CoAl (111) on top of Cu (111), lattice match 3 by r2SCAN+rVV10 → work of separation 3.58 J/m², shortest distance across 2.29 Å, contact potential -0.456 eV
film of TmIn<sub>3</sub> (111) on HfSe<sub>2</sub> (0001) by r2SCAN+rVV10 with HSE06 band edges (remark: this method failed a lab check: a barrier's change between two metals on one substrate; 4f levels left out) → electron barrier 0.184 eV, hole barrier 0.814 eV
MgGeAs<sub>2</sub> (110)/RbSmO<sub>2</sub> (10-11) interface, lattice match 3 by r2SCAN+rVV10 with HSE06 band edges (remark: 4f levels left out) → valence offset (film less substrate) 1.91 eV, conduction offset (film less substrate) -1.46 eV
Ir (110) on top of BP (110) by r2SCAN+rVV10 → shortest distance across 2.01 Å, interface dipole -0.552 eV